First-principles data

At the PBE0@PBE level, α-MgH2 [P42/mnm] shows a calculated band gap of 5.59 eV. According to PBE+U, BaLaNiO4 [Cmcm, No. 63] has a lattice constant a of 5.544 Å, a lattice constant b of 12.81 Å and a lattice constant c of 5.592 Å.